BaSr3Zn2As2Sb2 (space group Pm) by hybrid DFT (HSE06) => Ba–neighbour distance averaged over the 2 closest atoms 3.169 Å, Sr–neighbour distance averaged over the 2 closest atoms 3.064 Å